{"formula": "ScAl", "sg": "Pm-3m", "case": "chromium impurity atoms dissolved, rich limits from the elemental reference phases or the onset of spontaneous vacancy formation, neglecting secondary compound phases", "xc": "RPBE on r2SCAN geometries", "remark": "the same calculation in r2SCAN missed its lab check; this route is in doubt", "equilibrium activation energy for diffusion by the Sc vacancy mechanism, relative to its most stable site (Sc-rich limit) [eV]": 3.44, "Sc-rich equilibrium activation enthalpy of diffusion via V_Al, with its most stable site as the zero of energy [eV]": 2.88, "Al-rich equilibrium activation enthalpy of diffusion via V_Sc, with its most stable site as the zero of energy [eV]": 1.49, "equilibrium activation energy for diffusion by the Al vacancy mechanism, relative to its most stable site (Al-rich limit) [eV]": 4.39}